BaGaSbS<sub>4</sub> (P2<sub>1</sub>/m); r2SCAN+rVV10; formation energy from the elements -1.13 eV per atom